Computed values

A Ga atom (bonded to 4 O; 3.41 Å from the defect) at interstitial H (charge +1; as a hydroxyl; nearest metals Ga at 2.4 Å, Ga at 2.6 Å, Ga at 2.6 Å, Ga at 3.1 Å and Ga at 3.4 Å) in amorphous Ga2O3 was studied in HSE06 on r²SCAN geometries (remark: such values missed their lab check; a learned potential made the glass; includes a lasting rearrangement of the glass), where its quadrupole coupling C_Q of ⁷¹Ga equals 24.9 MHz. Within LAK on r²SCAN geometries, a Ga atom (bonded to 5 O; 3.90 Å from the defect) at interstitial H (charge -1; as H on metal; nearest metals Ga at 1.5 Å, Ga at 1.8 Å, Ga at 3.0 Å, Ga at 3.1 Å and Ga at 3.2 Å) in amorphous Ga-Zn oxide (Ga:Zn = 5:1) (remark: such values missed their lab check; a learned potential made the glass; usually not the lowest form at this charge) is found to have a quadrupole coupling C_Q of ⁷¹Ga of 13.3 MHz.